Simulation summary

We ran rev-vdW-DF2 on AlH(CH3) adsorbed on Al-terminated γ-TiAl(110) precovered with 4.4 N(CH3)2 per nm² (A = 1.37 nm²) (remark: the layer rearranges into a higher form than its reference, and a lower one may exist) and found that its net atoms-in-molecules (AIM) charge of the adsorbate is -0.15 e, its Δφ on adsorption is 0.00 eV and its highest harmonic vibrational frequency of the adsorbate is 2988 1/cm. When the band of the O-H stretch of weakly hydrogen-bonded OH bonded to Si (the higher in wavenumber of 2 such; 2 modes per cell) at the reacting site before the step O-H* + Hf(MeCp)2Me(OMe) → O-Hf(MeCp)Me(OMe)* + MeCpH on α-cristobalite SiO2(101) with 4.9 single silanols per nm² (1.6 nm² cell) is calculated with rev-vdW-DF2, the mean bond distance of the stretching bonds is 0.976 Å. We ran GGA-PBEsol on 6-atom Pd nucleus on an Ir(111) substrate (not reacted with the substrate) (remark: the same calculation in r2SCAN+rVV10 missed its lab check; a larger cell may hold a lower, longer shape) and found that its flat-lying to heaped or upright conversion energy is 1.23 eV. We ran HSE on Cl interstitial in 2:3:1 (In:Ga:Zn) amorphous In-Ga-Zn oxide (where at charge -1 it settles as chloride, Cl forming 2.55 Å and 2.76 Å bonds to In, Fermi level at the bottom of the conduction band, ½Cl2 as the reference state) (remark: a learned potential made the glass; not checked against measurements; one site in one model; includes a lasting rearrangement of the glass) and found that its energy of formation for charge state -1 is -0.56 eV. When the ligand transfer O* + BF3 → O-BF2* + F*, which hands F to a top Zn atom (originally bonded to 3 O) on ZnO(10-10) (wurtzite, P6_3mc, bare surface) (cell area 1.34 nm²) is calculated with transition-state theory on RPBE//r2SCAN+rVV10 (remark: not checked against measurements; a higher saddle may lie on the way; the saddle covers only a later part of the step), the base-10 logarithm of the forward rate constant in s⁻¹ at 150 °C, with the adsorbed state as the initial state is 8.9, the base-10 logarithm of the forward rate constant in s⁻¹ at 250 °C, with the adsorbed state as the initial state is 9.7 and the base-10 logarithm of the forward rate constant in s⁻¹ at 350 °C, with the adsorbed state as the initial state is 10.3. We ran r2SCAN+rVV10 on an S vacancy decorated with 2 F atoms in the interfacial region of amorphous HfO2 on monolayer MoS2 (1.5 Å inside the MoS2 monolayer, measured from interface 1) (remark: one site in one model; one charge is only metastable; includes a wider rearrangement of the stack; the same calculation in HSE06 missed its lab check) and found that its E(+1/0) − E_v, 1L-MoS2 is -1.05 eV. We ran DD-r2SCAN on Ga on Si's site next to a vacancy of Ge in zinc-blende SiGe (F-43m) (an ordered alloy, net spin 1 μB at charge 0 and 2 μB at charge -1) (remark: the same atoms are lower as another defect; the spin is unsure) and found that its E(-1/0) - E_VBM is 0.40 eV and its E_CBM - E(-1/0) is 0.70 eV. We ran r2SCAN+rVV10 on gallium and lutetium co-doped zinc blende AlN, 12.5 at.% Ga and 12.5 at.% Lu on the cation sublattice (fully relaxed, single Al36Ga6Lu6N48 SQS) and found that its average Bader charge per Al atom is 2.49 e, its average Bader charge per Lu atom is 1.91 e, its average Bader charge per Ga atom is 1.61 e and its average Bader charge per N atom is -2.31 e. When CH2_Te defect in free-standing single-layer 2H-MoTe2 is calculated with HSE (remark: may be a broken-symmetry spin state; such sites, shapes and spins missed their lab check), the total spin moment, charge state -1 is 1 μ_B. We ran PBEsol on HSE06 geometries on Cd on Ga's site in beta-Ga2O3 (C2/m) (charge +1, spin 1, on the Ga site with 6 O at a mean 2.00 Å, about Cs symmetry, nucleus: Ga with 4 O at 1.82 to 1.89 Å, 3.33 Å from the atom with the most spin) (remark: the isotropic part lacks core polarization) and found that its gallium-69 contact hyperfine constant is -11.9 MHz and its anisotropic part (A∥ − a_iso)/2 of the ⁶⁹Ga hyperfine interaction is 0.51 MHz. When Ni at the Σ13 (31-40)[0001] symmetric tilt grain boundary in hcp Ru (substituting for Ru 0.6 Å from the boundary plane, one solute atom per 0.83 nm²) is calculated with r²SCAN (remark: this method missed its lab check), the energy change on moving the solute from a substitutional site in bulk Ru to the segregation site is -0.63 eV. When the gas-phase dissociative ionization e⁻ + Sb(NEtMe)2(OH) → Sb(NEtMe)2⁺ + OH + 2 e⁻ is calculated with r2SCAN-D4//ωB97X-D3(BJ) (remark: not checked against measurements), the reaction threshold energy from thermochemistry at 0 K is 9.38 eV. We ran HSE06 on r2SCAN geometries on a Zn atom (bonded to 4 O; 3.51 Å from the defect) at an O vacancy (charge +2; the missing O was bonded to 1 In and 3 Zn; nearest metals Zn at 2.5 Å, In at 2.8 Å, Zn at 2.9 Å, Zn at 3.0 Å and Zn at 3.1 Å) in amorphous oxide of In and Zn in the atomic ratio 1:2 (remark: such values missed their lab check; a learned potential made the glass) and found that its QCC C_Q for Zn-67 is 11.0 MHz. We ran rev-vdW-DF2 on SiH3OCH3(ads) → SiH2OCH3(ads) + H(ads) on clean Si-terminated ZrSi2(021), axes c < a < b (remark: not checked against measurements) and found that its energy of reaction with all species adsorbed separately is -1.06 eV. We ran PBEsol on r2SCAN geometries on an Bi atom inserted into amorphous Ru50Ta50 (inserted into the largest voids, then relaxed, average over sites) (remark: not checked against measurements; a learned potential made the glass; some hops don't start from their lowest state) and found that its solution energy at the saddle point of the lowest-barrier hop, relative to bulk Bi is 3.25 eV. We ran r2SCAN with semicore states on an O atom (bonded to 4 In at 2.12 to 2.63 Å) in amorphous oxide of In and Zn in the atomic ratio 5:1 (no defects, quench #4) (remark: such values missed their lab check; a learned potential made the glass) and found that its nuclear quadrupole coupling constant C_Q of ¹⁷O is 3.17 MHz. We ran PBEsol on r2SCAN geometries on Ir on C's site in Mo2C (Pbcn) (rich limits set by the pure elements or spontaneous vacancies, ignoring other compounds) (remark: not checked against measurements) and found that its dissolution energy of Ir from bulk Ir (Mo-rich) is 4.74 eV and its dissolution energy of Ir from bulk Ir (C-rich) is 5.34 eV. When gold substituting for silicon in 4H-SiC (4H polytype, charge -2, spin 1/2, on the hexagonal site of Si, about Cs symmetry, nucleus: Si with 4 C at 1.80 to 1.91 Å, 3.07 Å from the atom with the most spin, mean of 2 alike) is calculated with PBEsol on HSE06 geometries (remark: the isotropic part lacks core polarization), the isotropic HFCC of ²⁹Si is -13.6 MHz and the ²⁹Si dipolar hyperfine coupling T (A∥ = a_iso + 2T) is -0.60 MHz. We ran RPBE on r2SCAN geometries on tantalum diffusing by the vacancy mechanism in W2C (P-31m, trigonal) (W-site species + V_W pair, chemical-potential range cut off by elemental precipitation or spontaneous vacancies, stability against other compounds not imposed) (remark: the same calculation in r2SCAN missed its lab check; diffusion in real samples may be far faster) and found that its activation energy of diffusion with equilibrium vacancies, W-rich is 4.39 eV and its activation energy of diffusion with equilibrium vacancies, C-rich is 4.34 eV. We ran RPBE ΔSCF on r2SCAN+rVV10 geometries on a Cl atom (in Cl3Si; bonded to Si; one of 2 alike) of the adsorbed product of the step Si2Cl6 → SiCl3* + SiCl3* (SiCl3 = trichlorosilyl) on pristine TiN(100) (surface coverage 0.86 nm⁻²) (remark: not checked against measurements; the product may have lower forms; a charge-transfer final state, so the main line may lie higher) and found that its Cl 2p3/2 BE shift (after adding the work function of the surface without adsorbates, reference: Cl attached to Si in Si2Cl6 vapor) is -3.89 eV. We ran rev-vdW-DF2 on CH3CO(ads) → CH2CO(ads) + H(ads) on the Pt(111) surface (remark: not checked against measurements) and found that its energy of reaction with all species adsorbed separately is 0.00 eV. We ran r2SCAN+rVV10 on an Al atom (bonded to C and 2 Cl, and to Co of the surface) of intact adsorbed AlMeCl2 on bare CoSi2(111), ending in a Si-Co-Si trilayer (coverage 0.91 per nm²) (remark: at best metastable, as a reacted form is lower) and found that its internuclear distance of the aluminum-carbon bond is 1.94 Å, its internuclear distance of the aluminum-chlorine bond is 2.33 Å, its Al(adsorbate)-Co(surface) bond distance is 2.40 Å and its vertical distance above the highest heavy atom of the adsorbate-free surface is 1.8 Å. When I bound to the Ni vacancy in Ni3Si (Pm-3m, cubic) (I with 11 Ni and 1 Si neighbors, one Si leaving its site to form the antisite Si_Ni, incl. vacancy formation, μ_I from I2(g), μ_Ni from pure Ni) is calculated with r2SCAN+rVV10 on rescaled r2SCAN geometries (remark: not checked against measurements), the solution energy E_sol excluding zero-point energy is 4.86 eV and the energy of solution corrected for zero-point vibrations using r2SCAN frequencies is 4.89 eV. When the reaction HF(g) → HF(surface, split or whole) on HF-adsorbed rutile SnO2(110) (surface density 3.1 HF nm⁻², no preadsorbed species) (cell area 1.29 nm²) is calculated with RPBE//r2SCAN+rVV10 (remark: not checked against measurements; sensitive to the slab's thickness), the mean energy of reaction for building up this coverage from zero is -1.40 eV and the incremental reaction energy, averaged from 2.3 per nm² up to this coverage is -1.16 eV. When a Ga atom (bonded to 5 O; 3.56 Å from the defect) at an O vacancy (charge +2; the missing O was bonded to 3 Ga; nearest metals Ga at 1.6 Å, Ga at 2.4 Å, Ga at 3.1 Å, In at 3.3 Å and Ga at 3.6 Å) in amorphous oxide of In and Ga in the atomic ratio 1:5 is calculated with LAK on r2SCAN geometries (remark: such values missed their lab check; a learned potential made the glass; includes a lasting rearrangement of the glass), the ⁷¹Ga quadrupole coupling constant (C_Q) is -13.3 MHz. When interstitial O near the a-SiO2/a-InGaZnO4 interface in structure model 2 (amorphous InGaZnO4 layer, 5.2 Å away from interface 2, bonded to 1 oxygen when the charge is +2, and to 1 silicon and 2 zinc when it is -2) is calculated with r²SCAN (remark: one site in one model; the glass itself may hold the carrier; the defect moves or rebonds away from this site; its depth differs with its charge; the same calculation in HSE06 missed its lab check), the (+1/0) charge transition level above the a-InGaZnO4 VBM is 0.22 eV and the (0/-2) charge transition level above the a-InGaZnO4 VBM is 0.70 eV. When the reaction Ni(NMe2)2* → Ni vacancy + Ni(NMe2)2(g) at a top Ni atom (originally bonded to 5 F) on (110) facet of NiF2 (cell area 1.20 nm²) is calculated with r2SCAN+rVV10 (remark: not checked against measurements; its electronic state is in doubt), the E_des(etch product) is 3.44 eV. When (Sr, Nb) co-doped monoclinic HfO2 (P21/c) with 6.25% Sr and 12.5% Nb on the cation sites (fully relaxed, single Hf26Nb4Sr2O64 SQS) is calculated with r²SCAN (remark: not checked against measurements), the energy referenced to the polar Pca21 structure is -69.5 meV per formula unit. We ran r2SCAN+rVV10 on atomic carbon (one atom) on a pristine freestanding monolayer h-BN nanosheet (where the atom lands) and found that its theoretical E_g at Γ (72-atom periodic sheet) is 2.74 eV. When a Ga atom (bonded to 4 O; 3.51 Å from the defect) at an O vacancy (charge +2; the missing O was bonded to 4 In; nearest metals In at 2.3 Å, In at 2.4 Å, In at 2.5 Å, In at 2.6 Å and Ga at 3.5 Å) in amorphous oxide with a metal composition of In:Ga:Zn = 3:1:2 is calculated with HSE06 on r2SCAN geometries (remark: such values missed their lab check; a learned potential made the glass; the sign means little, as η is near 1), the ⁷¹Ga quadrupole coupling constant (C_Q) is -15.7 MHz. When the reaction Rh(Me-amd)(CO)2* → Rh(CO)2* + Me-amd* on Rh(111) precovered with 15.9 Zn per nm² (1.57 nm² cell, Me-amd: N,N'-dimethylacetamidinate) is calculated with r2SCAN+rVV10//rev-vdW-DF2 (remark: the same calculation in rev-vdW-DF2 missed its lab check on clean surfaces' barriers; the saddle is mainly another motion than the bond's breaking; the slab's lower magnetic state isn't used), the forward activation barrier from the adsorbed reactant is 0.16 eV, the transition-state level on the energy profile, with the gas-phase reactant as zero is -1.57 eV and the E_TS(covered) − E_TS(clean), both relative to the gas phase is 2.36 eV. When an N atom (in C8H24N4Ta; bonded to 2 C and Ta, and to Si of the surface) of reacted Ta(NMe2)5 (split into C6H18N3Ta (on Si) and 2 × C2H6N (on Si)) on clean Si(100)-p(2×2) with buckled dimers (surface coverage 0.85 nm⁻²) is calculated with HSE06 ΔSCF on r2SCAN+rVV10 geometries (remark: not checked against measurements; other products may be lower), the N 1s BE shift, ref. N bonded to 2 C and Ta in gaseous Ta(NMe2)5, averaged over 5 such atoms is 1.19 eV.